First-principles data

Formula; Space group; Case; Theory; Remark; Result
copper dialuminide (CuAl2); I4/mcm, no. 140; random distribution of interstitial oxygen, N_defects/N_sites = 6.2/100; PBEsol; -; "density 4.50 g/cm³; volume change from the perfect crystal with as many sites (uncertain by 0.5 points or more) 2.4 %"
a Si vacancy near the interface of SiO2 on Si(001) under 1.5% biaxial compression; -; 2.1 Å into the Si from interface 1, at a site bonded to 4 Si; HSE06; "one site in one model; this method missed its lab check; includes rebonding"; "vertical level above valence band of Si (charge -1 to 0) 0.22 eV; relaxation energy after the vertical transition (charge -1 to 0) 0.40 eV; mass-weighted displacement ΔQ between the charge states (0/-1) 9.5 amu^½ Å"
β-silicon nitride; -; C–O complex (C_N–O_N), ground-state configuration in each charge state; HSE06; "the pair may not be bound; the supercell may bias an open shell's anisotropy; not checked against measurements"; "lowest principal value of the elastic dipole (positive if it expands the crystal) (charge +1, Fermi level at the valence band top) 2.0 eV; middle principal value of the elastic dipole (positive if it expands the crystal) (charge +1, Fermi level at the valence band top) 5.1 eV; highest principal value of the elastic dipole (positive if it expands the crystal) (charge +1, Fermi level at the valence band top) 5.7 eV"
diffusion of the interstitial C in bulk L12 Al3Sc; -; -; PBEsol; not checked against measurements; migration barrier 1.91 eV
hydrogen-free a-SiOC containing 9 at.% carbon (Si42C10O64 cell); -; reaction Si-C + H2O → Si-OH + H-C of one molecule with one Si-C bond, for the bond with the lowest-lying transition state identified; r2SCAN on r2SCAN+rVV10 geometries; "barely checked against measurements; the glass is a bond-switching model; probably about 0.2 eV too low, to judge by coupled cluster on molecules"; activation barrier (from the molecule's lowest state beside the bond) 0.77 eV
zinc-blende GaAs; F-43m; Sn on Ga's site, charge +1, no free-carrier scattering, 1e20 defects/cm³, 300 K, relaxation-time approximation; r2SCAN + T-matrix and Boltzmann transport; "this method missed its lab check on dopants that give free carriers; the defect's scattering is probably a little low"; "phonon frequency (below which 50% of the heat is carried) 1.7 THz; phonon mean free path (below which 50% of the heat is carried) 180 nm"
reaction TiCp2* + H* → Ti(Cp)* + CpH* on Si-terminated C54-TiSi2(111); -; -; optB88-vdW//rev-vdW-DF2; this method puts whole depositions too far uphill; reaction energy (each species adsorbed separately) -0.60 eV
protonolysis reaction WF6(g) + CH3OH(g) → W(CH3O)F5(g) + HF(g); -; -; transition-state theory with Eckart tunneling on ωB97M-V//ωB97X-D3(BJ); this method missed its lab check on rates; "log10 of the reaction probability per collision (100 °C, high-pressure limit) -12.3; log10 of the reaction probability per collision (200 °C, high-pressure limit) -10.7; log10 of the reaction probability per collision (300 °C, high-pressure limit) -9.6; log10 of the reaction probability per collision (400 °C, high-pressure limit) -8.9"